Within LDA, MgZnNa4Si2Se8 (Amm2) is found to have an effective mass of electrons of 0.19 m_e.